DFT results

Calculations on the transition state for the gas-phase protolysis reaction IrF6 + CH3SH → Ir(CH3S)F5 + HF (quartet path, step 2 of 2) with ωB97X-D3(BJ) yield a modulus of the imaginary frequency ω‡ of 131 1/cm, an overall charge on the first reactant's atoms by Hirshfeld (stockholder) partitioning of -0.29 e and a total spin population on the atoms of the first reactant of 1.95.